| compound | symmetry | theory | result |
|---|---|---|---|
| CeNi2Zn | R-3m | r2SCAN meta-GGA | enthalpy of formation -0.33 eV/atom |
| M-YTaO₄ | C2/c | HSE06 hybrid DFT | low-frequency dielectric constant 18.4 |
| RuReO₄ | P2₁ | DFT (PBEsol) | mean atomic volume 10.5 Å³/atom |
| Na₂RaCdAs₂ | Pmc2₁ | r²SCAN+rVV10 | ρ 5.25 g/cc; energy relative to competing phases 1 meV/atom; atomization energy per atom 2.63 eV/atom |